| Crystal | Space group | Case | Theory | Remark | Specific surface energy [J m-2] |
|---|---|---|---|---|---|
| Rh7In3 (100) | C2/m | 13.7 Å slab | vdW-DF-cx | doubtful: it includes the strain energy of another functional's geometry | 1.9 |
| Ca2GaSi (010) | Amm2 | 6.6 Å slab | SevenNet-0 (machine-learned potential) | - | 0.7 |
| Ir2CoAl4 | R-3m | (0001) surface, 6.6 Å film | BEEF-vdW | - | 1.6 |
| MgZrNi2 (010) | Amm2 | 6.7 Å slab | r²SCAN | - | 1.7 |
| YScGa (100) | P4/nmm | 6.4 Å slab | HSEsol | doubtful: it includes the strain energy of another functional's geometry | 1.3 |
| Pd5Au (010) | C2/m | 12.4 Å slab | GGA-PBEsol | - | 2.0 |
| Sc5RhGa4 (110) | P4/mmm | 7.0 Å slab | MACE-MPA-0 (machine-learned potential) | - | 1.2 |
| Ti4Al5 (110) | I4/mmm | 6.1 Å slab | HSE | doubtful: it includes the strain energy of another functional's geometry | 2.0 |